DFT results

VNbIn2O8 (space group #38) (1 + 1 superlattice) was studied in PET-OMAD-S (machine-learned potential), where its shear modulus (Hill average) equals 37.40 GPa, its Young's modulus (Hill average) equals 96.17 GPa, its highest zone-centre vibration of the computed cell equals 902.8 cm⁻¹, its Poisson's ratio (Hill average) equals 0.286, its longitudinal speed of sound in a polycrystal equals 5.046 km/s and its transverse speed of sound in a polycrystal equals 2.764 km/s.
Within EAM (force field), Ni4Co3Mo (space group #139) is found to have a shear modulus (Hill average) of 49.66 GPa, a Young's modulus (Hill average) of 135.2 GPa, an elastic constant C11 of 178.9 GPa, an elastic constant C12 of 158.6 GPa, an elastic constant C13 of 150.3 GPa and an elastic constant C33 of 182.2 GPa.
Within PET-OMAD-S (machine-learned potential), Nb4ZrHfN2 (space group #11) (2 + 2 superlattice) is found to have a shear modulus (Hill average) of 56.58 GPa, a Young's modulus (Hill average) of 153.4 GPa, a Poisson's ratio (Hill average) of 0.355, a longitudinal speed of sound in a polycrystal of 5.188 km/s, a transverse speed of sound in a polycrystal of 2.457 km/s and an elastic Debye temperature of 335.0 K.
Within MACE-MPA-0 (machine-learned potential), GdZn2SiGe (space group P4/mmm) (1 + 1 superlattice) is found to have a shear modulus (Hill average) of 29.68 GPa, a Young's modulus (Hill average) of 78.97 GPa, a Poisson's ratio (Hill average) of 0.330, a longitudinal speed of sound in a polycrystal of 4.079 km/s, a transverse speed of sound in a polycrystal of 2.054 km/s and an elastic Debye temperature of 260.0 K.
Ru3Co3Mo4Nb2 (space group #25) (1 + 1 superlattice) was studied in MACE-MPA-0 (machine-learned potential), where its shear modulus (Hill average) equals 44.89 GPa, its Young's modulus (Hill average) equals 126.5 GPa, its Poisson's ratio (Hill average) equals 0.408, its longitudinal speed of sound in a polycrystal equals 5.371 km/s, its transverse speed of sound in a polycrystal equals 2.115 km/s and its elastic Debye temperature equals 292.8 K.
Ir2TeSeF2 (space group #156) (1 + 1 superlattice) was studied in PET-MAD-S 1.6+D3(BJ) (machine-learned potential), where its shear modulus (Hill average) equals 25.86 GPa, its Young's modulus (Hill average) equals 67.24 GPa, its elastic constant C11 equals 158.7 GPa, its elastic constant C12 equals 68.97 GPa, its elastic constant C13 equals 37.53 GPa and its elastic constant C33 equals 40.32 GPa.
Ga2Al2WCrTi4 (space group #10) (2 + 2 superlattice) was studied in PET-OMat-S (machine-learned potential), where its shear modulus (Hill average) equals 59.16 GPa, its Young's modulus (Hill average) equals 152.7 GPa, its highest zone-centre vibration of the computed cell equals 438.9 cm⁻¹, its Poisson's ratio (Hill average) equals 0.290, its longitudinal speed of sound in a polycrystal equals 5.579 km/s and its transverse speed of sound in a polycrystal equals 3.034 km/s.
Y3PSbAs (space group #123) (1 + 1 superlattice) was studied in PET-OMAD-S (machine-learned potential), where its shear modulus (Hill average) equals 43.91 GPa, its Young's modulus (Hill average) equals 110.2 GPa, its Poisson's ratio (Hill average) equals 0.255, its longitudinal speed of sound in a polycrystal equals 4.921 km/s, its transverse speed of sound in a polycrystal equals 2.823 km/s and its elastic Debye temperature equals 320.0 K.
Within PET-MAD-S 1.6 (machine-learned potential), ScZrLaSi (space group #12) (2 + 2 superlattice) is found to have a shear modulus (Hill average) of 24.17 GPa, a Young's modulus (Hill average) of 63.87 GPa, a Poisson's ratio (Hill average) of 0.321, a longitudinal speed of sound in a polycrystal of 4.268 km/s, a transverse speed of sound in a polycrystal of 2.191 km/s and an elastic Debye temperature of 249.9 K.
SnAlAg2Co4 (space group #123) (1 + 1 superlattice) was studied in MACE-MPA-0 (machine-learned potential) (remark: doubtful: it relaxed to a cell whose proportions differ from the given one's by over 8%), where its shear modulus (Hill average) equals 37.46 GPa, its Young's modulus (Hill average) equals 102.5 GPa, its elastic constant C11 equals 207.6 GPa, its elastic constant C12 equals 50.90 GPa, its elastic constant C13 equals 132.1 GPa and its elastic constant C33 equals 142.3 GPa.
Within SevenNet-l3i5 (machine-learned potential), YBiO4 (space group C2/c) is found to have a shear modulus (Hill average) of 51.38 GPa, a Young's modulus (Hill average) of 134.3 GPa, a highest zone-centre vibration of the computed cell of 601.3 cm⁻¹, a Poisson's ratio (Hill average) of 0.307, a longitudinal speed of sound in a polycrystal of 5.022 km/s and a transverse speed of sound in a polycrystal of 2.649 km/s.
Within DFT-r2SCAN, sphalerite-type cadmium(II) selenide is found to have a shear modulus (Hill average) of 15.34 GPa, a Young's modulus (Hill average) of 41.94 GPa, an elastic constant C11 of 63.76 GPa, an elastic constant C12 of 46.68 GPa, an elastic constant C44 of 22.71 GPa and a Poisson's ratio (Hill average) of 0.367. As measured, CdSe (F-43m) has a Young's modulus of 53 GPa (film, on GaSb (211)B substrate, nanoindentation). As measured, CdSe (P63mc) has a shear modulus of 15.3 GPa and a Poisson's ratio of 0.37.
MgCo2Zn3SnSi (space group P3m1) (1 + 1 superlattice) was studied in MACE-MPA-0 (machine-learned potential), where its shear modulus (Hill average) equals 53.64 GPa, its Young's modulus (Hill average) equals 139.8 GPa, its elastic constant C11 equals 218.8 GPa, its elastic constant C12 equals 124.4 GPa, its elastic constant C13 equals 56.50 GPa and its elastic constant C33 equals 177.8 GPa.
Within DFT-PBEsol, FeCu3Se2S2 (space group #35) (1 + 1 superlattice) is found to have a shear modulus (Hill average) of 20.29 GPa, a Young's modulus (Hill average) of 52.03 GPa, a highest zone-centre vibration of the computed cell of 346.7 cm⁻¹, a Poisson's ratio (Hill average) of 0.282, a longitudinal speed of sound in a polycrystal of 3.622 km/s and a transverse speed of sound in a polycrystal of 1.994 km/s.
Within PET-MAD-S 1.6 (machine-learned potential), ScCdMgN (space group #10) (1 + 1 superlattice) is found to have a shear modulus (Hill average) of 34.97 GPa, a Young's modulus (Hill average) of 88.68 GPa, a Poisson's ratio (Hill average) of 0.268, a longitudinal speed of sound in a polycrystal of 4.923 km/s, a transverse speed of sound in a polycrystal of 2.772 km/s and an elastic Debye temperature of 351.3 K.
Within PET-OMat-S (machine-learned potential), ScInTe2 (space group P-3m1) (1 + 1 superlattice) is found to have a shear modulus (Hill average) of 18.55 GPa, a Young's modulus (Hill average) of 46.52 GPa, a highest zone-centre vibration of the computed cell of 230.5 cm⁻¹, a Poisson's ratio (Hill average) of 0.254, a longitudinal speed of sound in a polycrystal of 3.216 km/s and a transverse speed of sound in a polycrystal of 1.846 km/s.
Within GFN1-xTB (tight binding), ordered In0.5Ga0.5P (space group #156) (3 + 3 superlattice) is found to have a shear modulus (Hill average) of 31.61 GPa, a Young's modulus (Hill average) of 82.47 GPa, a Poisson's ratio (Hill average) of 0.305, a Vickers hardness (empirical estimate) of 4.773 GPa, a longitudinal speed of sound in a polycrystal of 5.155 km/s and a transverse speed of sound in a polycrystal of 2.733 km/s.
Within PET-MAD-S 1.6 (machine-learned potential), Ti3Ta3Ge2 (space group #148) (2 + 2 superlattice) is found to have a shear modulus (Hill average) of 54.54 GPa, a Young's modulus (Hill average) of 144.1 GPa, a Poisson's ratio (Hill average) of 0.321, a longitudinal speed of sound in a polycrystal of 4.435 km/s, a transverse speed of sound in a polycrystal of 2.277 km/s and an elastic Debye temperature of 298.8 K.
RhCoCr6 (space group #115) (2 + 2 superlattice) was studied in MACE-MPA-0 (machine-learned potential), where its shear modulus (Hill average) equals 78.45 GPa, its Young's modulus (Hill average) equals 202.7 GPa, its Poisson's ratio (Hill average) equals 0.292, its longitudinal speed of sound in a polycrystal equals 5.715 km/s, its transverse speed of sound in a polycrystal equals 3.098 km/s and its elastic Debye temperature equals 449.1 K.
Within MACE-MPA-0 (machine-learned potential), GaCuTa4 (space group #97) is found to have a shear modulus (Hill average) of 57.05 GPa, a Young's modulus (Hill average) of 155.1 GPa, an elastic constant C11 of 252.7 GPa, an elastic constant C12 of 173.9 GPa, an elastic constant C13 of 138.3 GPa and an elastic constant C33 of 251.6 GPa.
CrMnWReTa4 (space group #6) (2 + 2 superlattice) was studied in PET-OMat-S (machine-learned potential), where its shear modulus (Hill average) equals 96.75 GPa, its Young's modulus (Hill average) equals 255.8 GPa, its Poisson's ratio (Hill average) equals 0.322, its longitudinal speed of sound in a polycrystal equals 4.826 km/s, its transverse speed of sound in a polycrystal equals 2.473 km/s and its elastic Debye temperature equals 328.9 K.
Within SevenNet-l3i5 (machine-learned potential), La3YO (space group #221) is found to have a shear modulus (Hill average) of 15.41 GPa, a Young's modulus (Hill average) of 42.20 GPa, an elastic constant C11 of 80.28 GPa, an elastic constant C12 of 40.46 GPa, an elastic constant C44 of 12.97 GPa and a highest zone-centre vibration of the computed cell of 194.0 cm⁻¹.
ordered CdSe0.5S0.5 (space group #156) (3 + 3 superlattice) was studied in DFT-HSE06, where its shear modulus (Hill average) equals 17.13 GPa, its Young's modulus (Hill average) equals 46.57 GPa, its Poisson's ratio (Hill average) equals 0.359, its longitudinal speed of sound in a polycrystal equals 3.904 km/s, its transverse speed of sound in a polycrystal equals 1.829 km/s and its elastic Debye temperature equals 203.8 K.
W4TiHfN2 (space group #99) (1 + 1 superlattice) was studied in MACE-MPA-0 (machine-learned potential), where its shear modulus (Hill average) equals 117.9 GPa, its Young's modulus (Hill average) equals 311.1 GPa, its highest zone-centre vibration of the computed cell equals 595.7 cm⁻¹, its Poisson's ratio (Hill average) equals 0.319, its longitudinal speed of sound in a polycrystal equals 5.402 km/s and its transverse speed of sound in a polycrystal equals 2.783 km/s.